Simulation summary

formula & functional & remark & nearest-neighbour distance to Si at the preferred adsorption site [Å] & adatom height at the lowest-energy site, relative to the outermost atom of the clean surface [Å] & Bader charge in the ground-state adsorption site [e] & absolute Hirshfeld spin moment of the adatom at its most stable site [μ_B] \\
\hline
one Zn atom adsorbed on bare NiSi(010) (Pnma, b < a and b < c) & r2SCAN+rVV10 & probably depends on the cell's size; the thin slab distorts; the surface is metastable, as it has a lower form & 2.38 & 0.96 & 0.25 & 0.00 \\
single W adatom on bare CoSi2(111), ending in a Si-Co-Si trilayer & r2SCAN+rVV10 & - & 2.37 & 0.74 & 0.28 & 0.00 \\